HSE06 run on trigonal yttrium gold arsenide (YAu2As2) (P-3m1) finished: computed band gap = 0.00 eV
GW (G0W0@PBE) run on tetragonal GaBP2 (P-4m2), +1.2% isotropic strain within the (110) plane finished: computed smallest direct gap = 1.427 eV
PET-OMat-S (machine-learned potential) run on tetragonal calcium palladium phosphide (CaPd2P4) (I4/mmm) finished: lowest optical phonon at the zone centre (negative if imaginary) = 61.73 cm⁻¹
r2SCAN run on trigonal scandium indium nitride (Sc2InN3) (P-3m1), external pressure of 8 GPa finished: change in volume = -3.574 %
r2SCAN run on orthorhombic Al3PAs2 (Imm2) finished: lattice constant a = 3.967 Å, lattice constant b = 11.89 Å, lattice constant c = 5.604 Å, density = 3.288 g/cm³, mean distance to the nearest neighbour = 2.401 Å, shortest distance from Al to its first shell of neighbours = 2.373 Å
PBEsol run on rhombohedral ordered Ba0.8Ca0.2Se (R-3m) finished: lattice constant a = 4.533 Å, lattice constant c = 55.65 Å, density = 4.951 g/cm³, mean distance to the nearest neighbour = 3.190 Å, shortest distance from Se to its first shell of neighbours = 3.049 Å, longest distance from Se to its first shell of neighbours = 3.251 Å
MACE-MPA-0 (machine-learned potential) run on tetragonal Ru6Zn2SiGe3 (I4mm) finished: elastic Debye temperature = 410.0 K
PBEsol run on InVO4-I finished: formation energy = -2.07 eV/atom
PBEsol run on rhombohedral CdZn4Se2Te3 (R3m), ε_[1-100] = -1%, uniaxial (remark: doubtful: the gap is so narrow that the bands may be crossed or inverted) finished: computed band gap = 0.13 eV
PBEsol run on TlSbF4 (C2), -2% biaxial strain in the (001) plane (remark: doubtful: it relaxed to a cell whose proportions differ from the given one's by over 8%) finished: computed smallest direct gap = 4.036 eV
r2SCAN run on cubic Cu3N, +1.5% isotropic strain within the (001) plane finished: energy relative to the unstrained cell = 5.423 meV/atom, mean in-plane stress, positive in tension = 4.113 GPa
PET-OMAD-S (machine-learned potential) run on tetragonal magnesium germanide (Mg2Ge) (P4/nmm) finished: volume = 20.2 Å³/atom
HSE06 run on orthorhombic Ta-Rh compound TaRh2 (Cmmm), +1.6% isotropic strain within the (001) plane finished: computed band gap = 0.00 eV
PBEsol run on tetragonal Ti-Cu-In compound Ti2CuIn (P4/mmm) (remark: doubtful) finished: magnetic moment = 0.11 μB/atom
PBEsol run on triclinic cesium lead selenide (CsPbSe3) (P-1) (remark: without LO-TO splitting) finished: highest zone-center phonon = 240 cm-1
r2SCAN run on Zn2Sn2S3Se (Cm) (remark: doubtful: it relaxed to a cell whose proportions differ from the given one's by over 8%) finished: bulk modulus = 15 GPa